m-HfO₂, Sn–W complex (SnHf–WHf), charge -2, spin 1, about C1 symmetry, nucleus: W with 7 O at 1.97 to 2.21 Å, part of the defect and with the most spin; PBEsol on HSE06 geometries (remark: transition-metal guests' couplings missed their lab check; much of the isotropic part may be the PAW potential's error; the PAW potential made test molecules' isotropic parts too large; the orbital term is left out, and may be large; the isotropic part lacks core polarization); isotropic hyperfine parameter a for ¹⁸³W -110 MHz